DFT results

In2GaAlO4 (space group P312) / PBE / energy relative to the P3̄m1 ordering -3.683 meV per atom
WMoTe₄ (space group P3m1, no. 156) / r2SCAN+rVV10 (remark: doubtful: it includes the strain energy of another functional's geometry) / energy relative to the P3̄m1 ordering -0.017 meV per atom